Calculated properties

At the r2SCAN meta-GGA level, Mn4 N5 V1 (P6_3/mmc) shows a magnetic moment of 0.00 μB per atom. According to r2SCAN meta-GGA, As1 In2 O8 V1 (Pmmn) has a magnetic moment of 0.00 μB per atom. According to r2SCAN+rVV10, La1 Mo1 Nb3 S14 W3 (P-6) has a magnetic moment of 0.00 μB per atom. At the r2SCAN+D4 level, tungsten disulfide (WS2) (P-62c) shows a magnetic moment of 0.00 μB per atom. According to HSEsol, O4 Rh1 Ta1 (P2/c) has a magnetic moment of 0.00 μB per atom. At the r2SCAN meta-GGA level, As1 Ni1 Sc2 (Cmcm) shows a magnetic moment of 0.00 μB per atom. According to r2SCAN meta-GGA, Gd8 O32 Rh1 Ta7 (C2) (remark: the magnetic order is undecided) has a magnetic moment of 0.54 μB per atom. At the r2SCAN meta-GGA level, tungsten mononitride (WN) (P6_3mc) shows a magnetic moment of 0.00 μB per atom. At the r2SCAN meta-GGA level, Al1 C16 Si14 V1 (P3m1) shows a magnetic moment of 0.00 μB per atom. According to r2SCAN meta-GGA, Na3CrO4 (Pmn21) (remark: the magnetic order is undecided) has a magnetic moment of 0.12 μB per atom. At the r2SCAN+rVV10 level, Al2 Ba7 Se9 (P312) shows a magnetic moment of 0.00 μB per atom. According to r2SCANh, EuAg7Cd4InSn3Te12S4 (P1) has a magnetic moment of 0.22 μB per atom. At the r2SCAN meta-GGA level, Al9 Cs1 Ir2 (I4_1/amd) shows a magnetic moment of 0.00 μB per atom. At the r2SCAN+rVV10 level, F1 O3 Sb1 Zn1 (P-1) shows a magnetic moment of 0.00 μB per atom. At the r2SCAN meta-GGA level, Ba1 Ge1 O1 Ru1 Zr1 (P4/nmm) shows a magnetic moment of 0.00 μB per atom. At the r2SCAN+rVV10 level, Bi2 C3 In2 Zr4 (P-3m1) shows a magnetic moment of 0.00 μB per atom. According to HSE06 hybrid DFT, Ag15 Au1 Be8 Ge8 O32 (I-4) has a magnetic moment of 0.00 μB per atom. At the r2SCAN meta-GGA level, Cs3CuTi2O6 (P1) shows a magnetic moment of 0.00 μB per atom. At the r2SCAN meta-GGA level, La6 Li2 O26 Si6 Y2 (P-1) shows a magnetic moment of 0.00 μB per atom. According to r2SCAN meta-GGA, Sc3Mg6ReAu8Sn9 (Imm2) has a magnetic moment of 0.00 μB per atom. At the r2SCAN+rVV10 level, Bi1 In1 O6 W1 (Pca2_1) shows a magnetic moment of 0.00 μB per atom. At the r2SCAN+U level, Bi1 K1 La1 O11 Sb3 (P23) shows a magnetic moment of 0.00 μB per atom. At the r2SCAN+U+rVV10 level, NiSe2O7 (P-1) shows a magnetic moment of 0.00 μB per atom. At the r2SCAN+rVV10 level, Ba2La5MgGa12 (R-3m) shows a magnetic moment of 0.00 μB per atom. According to r2SCAN+rVV10, Al14 In16 P32 Si1 Zn1 (P1) has a magnetic moment of 0.00 μB per atom. At the r2SCAN meta-GGA level, Nb5Ge3B (I4/mcm) shows a magnetic moment of 0.00 μB per atom. At the r2SCAN meta-GGA level, B8 Hg2 Sc5 (Immm) shows a magnetic moment of 0.00 μB per atom. According to r2SCAN+rVV10, As3 Si1 Zr2 (P-4m2) has a magnetic moment of 0.00 μB per atom. At the r2SCAN+rVV10 level, Al1 As2 Ga1 (P6_3mc) shows a magnetic moment of 0.00 μB per atom. At the r2SCAN meta-GGA level, phosphorus pentoxide (P2O5) (P4_12_12) shows a magnetic moment of 0.00 μB per atom. According to r2SCAN meta-GGA, Cu1 O6 Ti1 V1 (P2_1) has a magnetic moment of 0.00 μB per atom. According to r2SCAN meta-GGA, Cu2NiAl (P4mm) has a magnetic moment of 0.00 μB per atom.